Computed values

With HISS, we obtain for In on As's site near the interface of Al2O3 on In-terminated InAs(001) (5.1 Å into the InAs from interface 1, the upper cation-terminated (001) face of InAs against Al2O3, at a site bonded to 4 In) (remark: one site in one model; shallow levels aren't counted; a stable charge may be missing) a stable charge across the gap of InAs of -1 e.
Calculations on an In dangling bond (backed by two As and one O) with Si in place of the In near the interface of HfO2 on In-terminated InAs(001) (InAs side, 0.2 Å from interface 1, i.e. the upper (001) face of InAs with cation termination meeting HfO$_{2}$) with hybrid DFT (HSE06) (remark: one site in one model; shallow levels aren't counted) yield a stable charge across the gap of InAs of 1 e.